When ZrTaSi2O7 (C2) is calculated with GGA-PBEsol (remark: doubtful: a missing or small moment may come from starting with too little spin, or none), the calculated band gap is 0.00 eV.
We ran r²SCAN on Al9Mo2Ti (Fmmm) and found that its calculated band gap is 0.00 eV.